Simulation summary

| compound | space group | system | functional | remark | result |
|---|---|---|---|---|---|
| amorphous Al2O3 with 7.2 OH/nm² | - | MoO2Cl2 adsorbed on a full inhibitor layer of ethanethiol (bound by EtSH + OH* → C2H5S* + H2O; 4.5 per nm²), less one molecule per cell,, 1.11 nm² cell, gas at 10 Pa | transition-state theory on r2SCAN+rVV10 | not checked against measurements; one patch of a glass that a learned potential made; the slab has a lower form; with estimated vibrations | common logarithm of the fraction of sites occupied by the intact molecule at equilibrium at 400 °C, disregarding reactions -5.3 |
| the gas-phase dissociative ionization e⁻ + Ni(EtCp)F → Ni(EtCp)⁺ + F + 2 e⁻ | - | - | B2GP-PLYP-D3(BJ)//ωB97X-D3(BJ) | not checked against measurements; a ground state's spin is unsure | thermochemical threshold E_th(0 K) 11.87 eV |
| gaseous PbOF | - | name: fluorooxolead | ωB97M-V//ωB97X-D3(BJ) | a ground state's spin is unsure | cation energy change on optimisation from the neutral molecule's geometry -0.83 eV |
| a-InGaZnO4 model prepared by cooling at 3 K/ps | - | Zn atom (neighbours O at 1.92, 1.97, 2.01 and 2.12 Å; nearest metal Ga at 2.80 Å; 1.83 Å from the defect) at an O vacancy (charge +1; the missing O was bonded to 1 In, 1 Ga and 1 Zn; nearest metals Ga at 1.6 Å, Zn at 1.8 Å, In at 2.0 Å, Zn at 3.4 Å and In at 3.4 Å) | LAK on r2SCAN geometries | a learned potential made the glass; this form is never the stable one in HSE06 | s-projected atomic spin population (PAW sphere) 0.005 electrons; n_p↑ − n_p↓ within the atomic PAW sphere 0.004 electrons; n_d↑ − n_d↓ in the atom's PAW sphere 0.006 electrons |
| Hf(OtBu)4 adsorbed on TiN(111), with a full layer of O in the places of the next N | - | coverage 0.68 per nm², intact | r2SCAN+rVV10 | an idealized termination; a bond of the surface opens | length of the shortest adsorbate-to-surface O-Ti bond 2.01 Å; largest-magnitude change in Hf-O bond length on adsorption (signed) 0.241 Å; largest-magnitude change in C-O bond length on adsorption (signed) 0.097 Å; largest change in C-C bond length on adsorption -0.012 Å |
| beta-Si3N4 | P6_3/m | Pt(Si), charge +1, spin 1/2, about Cs symmetry, nucleus: N with 2 Si at 1.74 Å and 1 Pt at 1.84 Å, 1.84 Å from the atom with the most spin | HSE06 | - | ¹⁴N isotropic hyperfine coupling constant 12.0 MHz; b(¹⁴N) in A∥ = a + 2b 8.17 MHz; ¹⁴N nuclear quadrupole coupling constant -1.54 MHz; η 0.71; atomic spin population (Voronoi partitioning) 0.097 electrons; s-projected spin magnetization within the atom's PAW sphere 0.005 electrons |
| single Zr atom on freestanding graphene with a divacancy whose 4 edge carbons each bind a single H | - | where it lands | r2SCAN+rVV10 | this method missed its lab check | normal distance to the central plane of the 2D layer 1.08 Å |
| NiCl2(10-14) | - | reaction Ni* + Cl* + HI(g) → NiI* + HCl(g) at a top Ni atom (originally bonded to 5 Cl), 1.44 nm² cell | HSE06-D3(BJ)//r2SCAN+rVV10 | not checked against measurements | ΔE of ligand uptake -0.27 eV |
| SiGe (space group F-43m) doped with Tl to 1.5×10²¹ cm⁻³ (6.25% substitution of Ge) | - | ordered alloy, periodic array of neutral dopants, at the undoped r2SCAN lattice | r2SCAN | not checked against measurements | difference in Fermi level depth in the valence band (with SOC minus without, undoped host, rigid bands, equal hole count) 0.056 eV |
| the gas-phase dissociative electron attachment e⁻ + Ga(OH)2 → Ga(OH) + OH⁻ | - | - | B2GP-PLYP-D3(BJ)//ωB97X-D3(BJ) | not checked against measurements | thermochemical threshold E_th(0 K) 0.42 eV |
| LuRhIn | Pnma | r2SCAN structure, axes b < a < c | LAK + Boltzmann transport with a constant mean free path | the same calculation in r2SCAN missed its lab check; so anisotropic that a polycrystal's value can lie far from the mean | initial slope dρ_H/dB of the ordinary Hall resistivity for B ∥ a at 295 K (negative if electron-like) 4.29 ×10⁻¹⁰ m³/C; low-field Hall coefficient R_0 for H ∥ b at T = 295 K 2.60 ×10⁻¹⁰ m³/C; weak-field ordinary Hall constant at 295 K for a c-axis field (positive if hole-like) 2.52 ×10⁻¹⁰ m³/C; ordinary R_H at 295 K (low-field limit, directional average, negative if electron-like) 3.13 ×10⁻¹⁰ m³/C |
| adsorbed H2 on the Si0.5Ge0.5(100)-2×1 surface with singly H-terminated dimers (one H per dimer atom) | - | coverage 0.82 per nm², intact | HSE06-D3//r2SCAN+rVV10 | not checked against measurements; has an imaginary mode, so may not be a minimum; one random arrangement of the alloy | adsorption energy, negative when adsorption is favourable -0.08 eV |
| the gas-phase reaction BCl2(NMe2) → BHCl2 + MeN=CH2 | - | - | ωB97M-V//PBE0-D3(BJ) | not checked against measurements | ΔrH(298 K) 230.9 kJ/mol; ΔG_rxn at 298 K and 1 bar 179 kJ/mol; ΔG_rxn at 500 K and 1 bar 143 kJ/mol; ΔG_rxn at 700 K and 1 bar 108 kJ/mol |
| Zn at the coincidence interface of Mo(110) with Al-terminated α-Al2O3(0001) | - | most stable interstitial site, one solute atom per 0.77 nm², matched at 11:4 surface cells, rotated by 7.1°, Al2O3 strained by 2.4% and -3.9% | r2SCAN | not checked against measurements; an idealized interface, with no sites tried inside the Al2O3; the cell's two interfaces act on each other across the thin layer | solute binding energy relative to a substitutional site in bulk Mo, negative if bound -1.21 eV |
| substitutional N on the O site in amorphous Ga-Zn-O (Ga:Zn = 1:5) | - | at an O site originally bonded to Zn at 1.90 Å, Zn at 1.95 Å, Zn at 1.99 Å, Zn at 2.06 Å, Fermi level at the conduction band minimum, against ½N2 and ½O2 | HSE06 (relaxed in HSE06) | a learned potential made the glass; not checked against measurements, and a related check on crystals missed; one site in one model | energy required to form the defect in charge state +1 6.02 eV; energy required to form the defect in charge state 0 4.58 eV; energy required to form the defect in charge state -1 3.51 eV |
| elementary step RuOF* → RuO* + F* on I-covered Ru(0001) with 5.9 preadsorbed I atoms per nm² | - | 1.02 nm² cell | RPBE//rev-vdW-DF2 | the barrier may be too low, as DFT didn't follow the whole path | barrier height from the adsorbed reactant to the transition state 0.94 eV; E_a,rev (from separately adsorbed products) 1.19 eV; ΔΔE_TS (covered − clean, each vs. gas phase) 1.20 eV |